Calculated properties

## D03 Cu₃Al, (001) plane strained biaxially by +0.8%
PBE results
N(E) within ~0.2 eV of EF: 0.263 states/eV per atom
mean Fermi speed: 11.92 10⁵ m/s

## RuNbN [P4/nmm]
PBEsol results
N(E) within ~0.2 eV of EF: 0.724 states/eV per atom
direction-averaged Drude plasma frequency: 4.511 eV
Drude plasma frequency for light polarized in the basal plane: 5.175 eV
intraband plasma frequency ωp (E ∥ c): 2.737 eV
direction-averaged ρλ: 10.54 10⁻¹⁶ Ω m²
resistivity–mean free path product in the basal plane: 8.234 10⁻¹⁶ Ω m²

## HfWTiC₃ [P3m1, trigonal], in the HfWVC₃ lattice
PW91 results
N(E) within ~0.2 eV of EF: 0.255 states/eV per atom

## B2 MgAu [Pm3̄m, cubic]
r2SCAN results
N(E) within ~0.2 eV of EF: 0.259 states/eV per atom
mean Fermi speed: 13.64 10⁵ m/s
direction-averaged Drude plasma frequency: 8.985 eV
direction-averaged ρλ: 8.854 10⁻¹⁶ Ω m²

## YB₆ (yttrium hexaboride) [Pm3̄m, cubic], in the LaB₆ lattice
TPSS results
N(E) within ~0.2 eV of EF: 0.126 states/eV per atom

## RhO₂ (rhodium(IV) oxide) [P4₂/mnm, tetragonal]
PBEsol results
N(E) within ~0.2 eV of EF: 0.602 states/eV per atom

## Pt [Fm-3m]
LDA results
N(E) within ~0.2 eV of EF: 1.737 states/eV per atom
mean Fermi speed: 4.408 10⁵ m/s

## body-centered cubic columbium, external pressure of 8 GPa
LDA results
N(E) within ~0.2 eV of EF: 1.445 states/eV per atom
mean Fermi speed: 5.896 10⁵ m/s

## rock-salt zirconium(IV) carbide [Fm3̄m, cubic]
PBEsol results
N(E) within ~0.2 eV of EF: 0.153 states/eV per atom
mean Fermi speed: 5.633 10⁵ m/s
Hill-averaged shear modulus GH: 171.9 GPa
Hill Young's modulus EH: 415.3 GPa
elastic stiffness coefficient c11: 500.1 GPa
elastic stiffness coefficient c12: 105.7 GPa
experimental value: shear modulus 162 GPa (298 K), Young's modulus 388 GPa (polycrystal, 298 K), C11 472 GPa (cubic, single crystal, 298 K), C12 100 GPa (rock salt (B1))

## rock-salt LuS [Fm-3m], +0.75% biaxial strain in the (001) plane
r2SCAN results
N(E) within ~0.2 eV of EF: 0.409 states/eV per atom
mean Fermi speed: 9.481 10⁵ m/s
direction-averaged Drude plasma frequency: 7.292 eV
Drude plasma frequency for light polarized in the basal plane: 7.254 eV
intraband plasma frequency ωp (E ∥ c): 7.366 eV
direction-averaged ρλ: 9.492 10⁻¹⁶ Ω m²

## NaTl-type lithium aluminide
PW91 results
N(E) within ~0.2 eV of EF: 0.174 states/eV per atom
mean Fermi speed: 5.507 10⁵ m/s

## cubic columbium carbide, external pressure of 4 GPa
r2SCAN results
N(E) within ~0.2 eV of EF: 0.340 states/eV per atom
mean Fermi speed: 8.684 10⁵ m/s

## RuMo [R3̄m, rhombohedral]
PBEsol results
N(E) within ~0.2 eV of EF: 1.004 states/eV per atom
mean Fermi speed: 5.741 10⁵ m/s
direction-averaged Drude plasma frequency: 8.763 eV
Drude plasma frequency for light polarized in the basal plane: 9.310 eV
intraband plasma frequency ωp (E ∥ c): 7.551 eV
direction-averaged ρλ: 4.623 10⁻¹⁶ Ω m²

## TiGe₃ [I4/mmm, tetragonal], in the TiGa₃ lattice
PBE results
N(E) within ~0.2 eV of EF: 0.563 states/eV per atom
mean Fermi speed: 4.619 10⁵ m/s

## AuAg₂Sb [P3̄m1, trigonal]
PBEsol results
N(E) within ~0.2 eV of EF: 0.326 states/eV per atom
mean Fermi speed: 9.912 10⁵ m/s
direction-averaged Drude plasma frequency: 7.740 eV
Drude plasma frequency for light polarized in the basal plane: 8.154 eV
intraband plasma frequency ωp (E ∥ c): 6.839 eV
direction-averaged ρλ: 10.06 10⁻¹⁶ Ω m²

## TiRu₂Ga [P4/mmm, tetragonal], in the TiRu₂Al lattice
PBE results
N(E) within ~0.2 eV of EF: 0.624 states/eV per atom
mean Fermi speed: 3.849 10⁵ m/s

## NbSiC [P4/nmm]
PBEsol results
N(E) within ~0.2 eV of EF: 0.457 states/eV per atom

## B2 ScAg [Pm3̄m, cubic], external pressure of 2.5 GPa
PW91 results
N(E) within ~0.2 eV of EF: 0.814 states/eV per atom
mean Fermi speed: 4.491 10⁵ m/s

## C15 lanthanum dialuminide
LDA results
N(E) within ~0.2 eV of EF: 0.636 states/eV per atom

## MoP (molybdenum monophosphide) [P6̄m2, hexagonal]
WC results
N(E) within ~0.2 eV of EF: 0.387 states/eV per atom
mean Fermi speed: 6.253 10⁵ m/s

## AgSn₂ [Fm3̄m, cubic]
r2SCAN results
remark: doubtful
N(E) within ~0.2 eV of EF: 0.503 states/eV per atom
mean Fermi speed: 10.72 10⁵ m/s

## delta-titanium(II) hydride
revPBE results
N(E) within ~0.2 eV of EF: 0.566 states/eV per atom
mean Fermi speed: 1.932 10⁵ m/s

## WRu₂Al [Fm3̄m, cubic]
LDA results
remark: doubtful: the average over energy may be far from the value at the Fermi level itself, and can even change the other way
N(E) within ~0.2 eV of EF: 1.118 states/eV per atom

## Pd (palladium) [Fm3̄m, cubic], external pressure of 6 GPa
PBE results
N(E) within ~0.2 eV of EF: 2.034 states/eV per atom
mean Fermi speed: 3.043 10⁵ m/s